Computed values

With r²SCAN, we obtain for beta-WB (No. 63) (no spin) a density ρ of 15.62 g/cm^3, an atomisation energy per atom of 7.44 eV atom⁻¹ and a DOS at the Fermi level of 0.381 per eV per atom. Experiment gives WB (tetragonal, I41/amd) a cohesive energy of 7.73 eV per atom (atomization energy from thermochemical data at 298 K). Experiment gives WB (β, Cmcm) a density of 16 g/cm³.
With r²SCAN, we obtain for the molybdenum carbide Mo$_3$C$_2$ (No. 167) a density ρ of 8.86 g/cm^3, an E$_{hull}$ (compound itself excluded from the hull) of 75 meV per atom, an atomisation energy per atom of 6.48 eV atom⁻¹ and a DOS at the Fermi level of 0.75 per eV per atom.
Calculations on NdPt3 (Pm-3m) with GGA-PBEsol yield a density ρ of 17.11 g/cm^3, an E$_{hull}$ (compound itself excluded from the hull) of 70 meV per atom and a DOS at the Fermi level of 0.72 per eV per atom.
Calculations on the calcium manganese oxide Ca$_2$MnO$_4$ (No. 64) with r2SCAN+rVV10 yield a density ρ of 4.16 g/cm^3, an E$_{hull}$ (compound itself excluded from the hull) of -13 meV per atom and an atomisation energy per atom of 5.63 eV atom⁻¹. As measured, Ca2MnO4 (K2NiF4 type, I4/mmm) has a density of 4.067 g/cm³ (powder, 298 K, from measured lattice constants, X-ray density).
With r²SCAN, we obtain for the molybdenum arsenide Mo$_2$As$_3$ (No. 12) a density ρ of 7.93 g/cm^3, an E$_{hull}$ (compound itself excluded from the hull) of -18 meV per atom, an atomisation energy per atom of 4.27 eV atom⁻¹ and a DOS at the Fermi level of 0.36 per eV per atom.
Calculations on Ca7CuPd8Te8O48 (P-1) with r2SCANh yield a density ρ of 5.47 g/cm^3 and an E$_{hull}$ (compound itself excluded from the hull) of 13 meV per atom.
With r2SCAN+rVV10, we obtain for Hg$_7$Cd$_8$OsTe$_8$S$_8$ (No. 1) a density ρ of 6.74 g/cm^3, an E$_{hull}$ (compound itself excluded from the hull) of 159 meV per atom and an atomisation energy per atom of 2.47 eV atom⁻¹.
Calculations on the scandium aluminum hydride Sc$_2$AlH$_2$ (No. 164) with r²SCAN yield a density ρ of 2.82 g/cm^3, an E$_{hull}$ (compound itself excluded from the hull) of 109 meV per atom, an atomisation energy per atom of 3.80 eV atom⁻¹ and a DOS at the Fermi level of 0.31 per eV per atom.
Calculations on LiTaWO6 (P-421m) with r2SCAN+rVV10 yield a density ρ of 7.74 g/cm^3, an E$_{hull}$ (compound itself excluded from the hull) of -13 meV per atom and an atomisation energy per atom of 6.65 eV atom⁻¹.
With r2SCAN+rVV10, we obtain for Ta2MnAl3 (R-3m) a density ρ of 9.11 g/cm^3, an E$_{hull}$ (compound itself excluded from the hull) of -31 meV per atom, an atomisation energy per atom of 5.59 eV atom⁻¹ and a DOS at the Fermi level of 0.50 per eV per atom.
Calculations on the barium palladium antimonide Ba$_3$PdSb$_2$ (No. 62) with r2SCAN+rVV10 yield a density ρ of 5.89 g/cm^3, an E$_{hull}$ (compound itself excluded from the hull) of -17 meV per atom and an atomisation energy per atom of 3.95 eV atom⁻¹.
With r²SCAN, we obtain for the calcium gallium selenide CaGa$_2$Se$_4$ (No. 66) a density ρ of 4.61 g/cm^3, an E$_{hull}$ (compound itself excluded from the hull) of 10 meV per atom and an atomisation energy per atom of 3.72 eV atom⁻¹. Experiment gives CaGa2Se4 (BaIn2Se4 type, Fddd) a density of 4.68 g/cm³ (directly measured density).